First-principles data

| formula | system | functional | remark | vertical (Franck–Condon) transition level from charge state +2 to +1, above E_V of Si [eV] | Franck-Condon relaxation energy in charge state +1 after the vertical transition from +2 [eV] | mass-weighted atomic displacement on charge capture or emission, ΔQ (+2/+1) [amu^½ Å] |
|---|---|---|---|---|---|---|
| O vacancy near the interface of HfO2/SiO2 on the (001) surface of Si | d = 0.8 Å into a-SiO2 from the second SiO2–HfO2 interface (#3), site coordinated by 2 Hf and 1 Si | HSE06 hybrid DFT | one site in one model; a metastable level; not converged with the cell's size; this method missed its lab check; includes rebonding | 1.71 | 1.20 | 6.1 |